Computed values

r²SCAN-D4//ωB97X-D3(BJ) predicts that gas-phase negative ion formation via e⁻ + AlCl(OH) → Al(OH) + Cl⁻ (remark: not checked against measurements) has a thermochemical threshold energy at 0 K of -0.25 eV.